Ba4P2O(110) (No. 64), Ba termination above Ba and P, from the bulk band edges
functional: r2SCAN+rVV10
EA: 1.27 eV

ordered AlSb0.25As0.75(210) (No. 215), half a plane of SbAs termination above Al, from the bulk band edges
functional: r2SCAN+rVV10
EA: 4.61 eV

Zn3BeSe4(102) (No. 121), Se termination above Zn3BeSe2, from the bulk band edges
functional: r2SCAN meta-GGA
EA: 3.54 eV

Ni3GeS4(100) (No. 5), NiGe termination above S, from the bulk band edges
functional: HSE06 hybrid DFT
EA: 4.08 eV

Ca4Nb2O9(001) (No. 14), half a plane of O termination above CaO, from the bulk band edges
functional: HSE06 hybrid DFT
EA: 2.70 eV

beta-ZrNBr(0001), Br termination above Zr, from the bulk band edges
functional: HSE06 hybrid DFT
EA: 4.39 eV

AgIn5Te8(001) (No. 111), half a plane of Ag termination above 2 Te, from the bulk band edges
functional: HSE06 hybrid DFT
EA: 4.37 eV

Cu3NbSeS3(10-11) (No. 160), half a plane of Cu termination above Se, from the bulk band edges
functional: r2SCAN meta-GGA
EA: 3.02 eV

Ba2InSbO6(100) (No. 225), InSbO4 termination above O, from the bulk band edges
functional: r2SCAN meta-GGA
EA: 4.38 eV

BeO(10-11) (No. 176), BeO termination above BeO and BeO, from the bulk band edges
functional: HSE06 hybrid DFT
EA: 0.19 eV
measured: BeO (P63mc): electron affinity 1.5 eV

Ag2GaBSe4 (I-4), (110) surface, ending in Se over AgGa, from the bulk band edges
functional: HSE06 hybrid DFT
EA: 4.00 eV

BaNi2V2O8(01-15) (No. 148), O termination above 2 O, from the bulk band edges
functional: r2SCAN+U
EA: 4.20 eV